Calculated properties

Q: What does EAM (force field) give for Fe₄Pt₅Ni₄ [I4/m]?
A: The lowest q = 0 optical phonon frequency ν_opt (minus sign if imaginary) is 58.72 cm-1.

Task: estimate the HSE06 result for Ga at the In position (Ga(In)) (site 2 of 2) in In₃AlP₂As₂ [Amm2] (1 in every 12 substituted) (remark: doubtful: it includes the strain energy of another functional's geometry).
Answer: substitutional energy -0.31 eV

Task: estimate the MACE-MPA-0 (machine-learned potential) result for neutral antisite Ge on the Sc sublattice (Ge(Sc)) in La₃Sc₂Ge₃ [P6₃/mcm] (32-atom supercell, elemental reference states).
Answer: formation enthalpy 0.40 eV

Q: What does r2SCAN+SOC give for In at the Ga position (In(Ga)) in Sc₂Ir₃Ga [P3̄m1] (1 in every 6 substituted) (remark: doubtful: it includes the strain energy of another functional's geometry)?
A: The substitutional energy is 0.54 eV.

Q: What does r2SCAN give for Pb at the Al position (Pb(Al)) in 211 MAX phase Nb₂AlC (1 in every 8 substituted)?
A: The density of states N(E) averaged over approximately EF ± 0.4 eV is 0.359 states/eV per atom.

Q: What does r2SCAN give for the (1 0 1) facet of Au₂Sn [I4/mmm] (slab thickness = 6.8 Å)?
A: The nearest-neighbor distance averaged over all atoms is 2.845 angstrom, the vertical distance between the film's topmost and bottommost nuclei is 5.235 angstrom and the shortest interatomic distance is 2.839 angstrom.

Q: What does PET-OMAD-S (machine-learned potential) give for Rh2In9 [P21/c]?
A: The K0 is 75 GPa.

Q: What does HSE06 give for SrCaAg₃ [Cmcm]?
A: The density of states N(E) averaged over approximately EF ± 0.2 eV is 0.392 states/eV per atom.

Task: estimate the PBEsol result for NbPdAu₇ [Imm2].
Answer: density of states N(E) averaged over approximately EF ± 0.4 eV 0.730 states/eV per atom and formation energy referenced to the I4/mmm phases of NbPd₈ and NbAu₈ -6.422 meV atom⁻¹

Q: What does r2SCAN give for Mo at the vanadium position (Mo(V)) in KVCl₆ [F4̄3m] (1 in every 4 substituted)?
A: The total spin moment per cell is 1 Bohr magnetons and the largest local spin magnetic moment μ_spin is 0.586 Bohr magnetons.

Task: estimate the HISS result for the (010) surface of Pb4SnSe2Te3 [Imm2] (9.5 Å film).
Answer: calculated min. direct gap 1.327 eV

Task: estimate the MS-PBEl result for YWN₃ [C2/m].
Answer: calculated min. direct gap 0.851 eV

Task: estimate the HSE06 result for BaWO₃ [Pm3̄m].
Answer: calculated band gap 0.00 eV

Task: estimate the HSE06 result for NaAg₂Cl₃ [I4/mmm].
Answer: calculated band gap 2.89 eV

Task: estimate the PBEsol result for a neutral missing Te atom (v(Te)) (site 3 of 3) in Pb₄Cd₂Se₃Te₃ [Cm] (36-atom supercell, elemental reference states).
Answer: formation enthalpy 1.77 eV

Task: estimate the r2SCAN result for the neutral S self-interstitial (Sᵢ) in rubidium hydrosulfide [R3m] (36-atom supercell, elemental reference states) (remark: doubtful: it includes the strain energy of another functional's geometry).
Answer: formation enthalpy 0.81 eV

Q: What does PBEsol give for CaPd2P2 [P2/m]?
A: The density of states N(E) averaged over approximately EF ± 0.4 eV is 0.374 states/eV per atom.

Task: estimate the HSEsol result for La₃V₂N₆ [I4/mmm].
Answer: calculated band gap 0.00 eV

Q: What does HISS give for a neutral O interstitial (Oᵢ) in CaMg₃Bi₃ [R3̄] (simulation box of 28 atoms)?
A: The density of states N(E) averaged over approximately EF ± 0.4 eV is 0.241 states/eV per atom.

Q: What does PBEsol give for the neutral Cl self-interstitial (Clᵢ) in KTlCl₂ [R3̄m] (simulation box of 28 atoms)?
A: The calculated max. energy gap near EF is 3.325 eV and the calculated E_gap (HOMO-LUMO) is 0.000 eV.

Task: estimate the r2SCAN result for Y₄Co₄Ga [C2/m].
Answer: density of states N(E) averaged over approximately EF ± 0.2 eV 0.947 states/eV per atom

Task: estimate the HISS result for Sc₄ZrNi₂Bi [Fmmm].
Answer: density of states N(E) averaged over approximately EF ± 0.4 eV 0.603 states/eV per atom

Task: estimate the LDA result for Cd at the Ga position (Cd(Ga)) (4-fold site) in Ga₂Al₄N₃P₃ [Cm] (1 in every 4 substituted).
Answer: calculated E_gap (HOMO-LUMO) 0.000 eV

Q: What does r2SCAN+D3(BJ)+SOC give for CaPtGe [P213]?
A: The density of states N(E) averaged over approximately EF ± 0.4 eV is 0.269 states/eV per atom.

Task: estimate the HSE06 result for Ge substituting for Ga in Ga2TaSbO8 [Cmmm] (1 in 8).
Answer: calculated max. energy gap near EF 3.084 eV and calculated E_gap (HOMO-LUMO) 0.000 eV

Q: What does r2SCAN give for vanadium at the Nb position (site 3 of 6) in HfNb₆MoN₈ [Pmm2] (1 in every 12 substituted)?
A: The lattice constant a is 2.962 angstrom, the unit-cell parameter b is 5.558 angstrom, the lattice constant c is 10.26 angstrom, the doped-site bond distance d_avg, averaged over the 6 nearest neighbours is 2.158 angstrom and the ΔV_atom/V_atom is -1.179 %.

Task: estimate the HSE06 result for MnSnSe₄ [C2/m].
Answer: largest local spin magnetic moment μ_spin 3.808 Bohr magnetons

Task: estimate the r2SCAN result for the (1 0 0) facet of UFe₂Si₂ [I4/mmm] (slab thickness = 7.8 Å) (remark: doubtful).
Answer: specific surface energy 2.14 J/m2

Task: estimate the r2SCAN result for BaTeI [Immm].
Answer: formation energy -1.84 eV atom⁻¹

Task: estimate the PBEsol result for a neutral Ba vacancy in BaAgSi [Immm] (24-atom cell, from the pure elements).
Answer: formation enthalpy 3.17 eV

Q: What does PBEsol give for Sc at the Y position (Sc(Y)) (next to 1 Ni and 6 Pt) in Y₃Pt₂Ni [P2₁/m] (1 in every 12 substituted)?
A: The density of states N(E) averaged over approximately EF ± 0.4 eV is 0.640 states/eV per atom.

Task: estimate the r2SCAN result for Y at the La position (Y(La)) (11-fold site) in La₅Ni₅Cu₂ [C2/m] (1 in every 15 substituted).
Answer: density of states N(E) averaged over approximately EF ± 0.4 eV 0.663 states/eV per atom